Calculated properties

crystal, system, functional, remark, result
Co segregated at the Σ9 (114)[1-10] symmetric tilt grain boundary in fcc Ir, "Ir substitutional site, 1.6 Å off the boundary plane, 1 solute/1.25 nm²", DFT (r2SCAN), this method missed its lab check, segregation energy from a substitutional site in bulk Ir (negative if bound) -0.10 eV
Ta segregant at the coincidence interface between Ir(111) and β-Si₃N₄(0001), "solute on an Ir site 1.0 Å from the interface, one per 1.60 nm², 25:3 cell match, 30° rotation, Si₃N₄ strain 3.2% and 3.2%", DFT (r2SCAN), "not checked against measurements; an idealized interface, with no sites tried inside the Si3N4", segregation energy from a substitutional site in bulk Ir (negative if bound) -0.63 eV
Ta segregant at the N-terminated Ir(111)/TiN(111) coincidence interface, "solute coverage 1 atom per 1.02 nm², 16:13 coincidence cell, 13.9° rotation, TiN strained 0.8% and 0.8%", DFT (r2SCAN), "not checked against measurements; an idealized interface, with no sites tried inside the TiN", segregation energy from a substitutional site in bulk Ir (negative if bound) (most stable site) -1.21 eV
Mo at the coincidence boundary between Ir (111) and hexagonal wurtzite AlN (000-1) terminated by N, "solute coverage 1 atom per 0.77 nm², 4:3 coincidence cell, 30° rotation, AlN strained 1% and 1%", RPBE, "not checked against measurements; an idealized interface, with no sites tried inside the AlN", segregation energy from a substitutional site in bulk Ir (negative if bound) (most stable site) -0.03 eV